First-principles data

When Y2Mn2CSi2 (space group C2/m) (no spin) is calculated with PBEsol, the density of states within about 0.2 eV of the Fermi level is 0.763 states/eV per atom and the energy relative to the ferromagnetic start is 2.92 meV per Mn atom. When Ba2CoOsO6 (space group No. 225) is calculated with PBEsol (remark: not the ground state), the density of states within about 0.2 eV of the Fermi level is 0.822 states/eV per atom, the spin polarisation near the Fermi level is 22.28 %, the shear modulus (Hill average) is 58.56 GPa, the Young's modulus (Hill average) is 155.6 GPa, the largest spin moment on one atom is 2.547 μB and the Poisson's ratio (Hill average) is 0.329. When GdSn3 (space group No. 221) is calculated with PBEsol+SOC (remark: not the ground state), the density of states within about 0.2 eV of the Fermi level is 0.757 states/eV per atom, the largest spin moment on one atom is 6.635 μB and the largest orbital moment on one atom, in size is 0.145 μB. We ran WC on LaAu4Sn3 (space group No. 123) and found that its density of states within about 0.2 eV of the Fermi level is 0.429 states/eV per atom. When V2CrMo (space group No. 123) is calculated with HISS, the density of states within about 0.2 eV of the Fermi level is 0.617 states/eV per atom, the mean Fermi velocity is 6.528 10⁵ m/s, the elastic constant C11 is 233.5 GPa, the elastic constant C12 is 317.8 GPa, the elastic constant C13 is 197.5 GPa and the elastic constant C33 is 363.6 GPa. We ran r2SCAN+rVV10 on WPtS3Se (space group P3m1) and found that its density of states within about 0.2 eV of the Fermi level is 0.150 states/eV per atom, its shear modulus (Hill average) is 31.94 GPa, its Young's modulus (Hill average) is 78.43 GPa, its elastic constant C11 is 175.8 GPa, its elastic constant C12 is 41.82 GPa and its elastic constant C13 is 22.47 GPa. When IrNi3Ge2Si2 (space group No. 6) is calculated with LDA, the density of states within about 0.2 eV of the Fermi level is 0.291 states/eV per atom. When PtCu3Al6 (space group No. 156) is calculated with WC, the density of states within about 0.2 eV of the Fermi level is 0.286 states/eV per atom. When Mn3Ga (space group No. 25) is calculated with PBEsol (remark: doubtful), the density of states within about 0.2 eV of the Fermi level is 1.168 states/eV per atom, the mean Fermi velocity is 1.853 10⁵ m/s, the spin polarisation near the Fermi level is 16.70 %, the shear modulus (Hill average) is 68.10 GPa, the Young's modulus (Hill average) is 176.6 GPa and the largest spin moment on one atom is 1.868 μB. In the lab, Mn3Ga (D0_22, I4/mmm) shows an ordered moment of 3.29 μB (for Mn, 2b site, total magnitude, tilted 21 deg from c-axis, neutron diffraction). We ran AM05 on Sc2Cu4SiGeC2 (space group No. 38) and found that its density of states within about 0.2 eV of the Fermi level is 0.418 states/eV per atom. When Tl2LiMnH6 (space group P-3m1) is calculated with PBEsol, the density of states within about 0.2 eV of the Fermi level is 0.313 states/eV per atom, the spin polarisation near the Fermi level is -99.84 %, the largest spin moment on one atom is 2.050 μB, the magnetocrystalline anisotropy (positive for an easy axis) is 0.017 meV/atom, the magnetocrystalline anisotropy per volume (positive for an easy axis) is 0.236 MJ/m³ and the orbital moment of the most magnetic element is -0.008 μB. When TaAu2 (space group No. 71) is calculated with r2SCAN, the density of states within about 0.2 eV of the Fermi level is 0.365 states/eV per atom and the mean Fermi velocity is 5.078 10⁵ m/s.